Simulation summary

transition-state theory on rev-vdW-DF2//r2SCAN+rVV10 (no better than guessing on published processes) gives the initial uptake of HfCl4 after the inhibitor iodoethane (100 Pa; a layer with a one-molecule gap in each cell wherever it stays) on clean (110) surface of tungsten in comparison with amorphous SiO2 bearing 4.1 OH per square nanometer (precursor at 10 Pa) (remark: this method missed its lab check on sticking probabilities; first steps on ideal surfaces, not a film's selectivity; one patch of a glass that a learned potential made; the limits are for a further step that takes 1 s or no time; the slab has a lower form; this approach missed its lab check on selectivity; uptake on W(110) may be too high) a lower bound on the orders of magnitude by which uptake is faster on W(110) than on SiO2 at 350 °C of -1.7 and an upper end of the range of log10(rate on W(110) / rate on SiO2) for uptake at 350 °C of 1.0.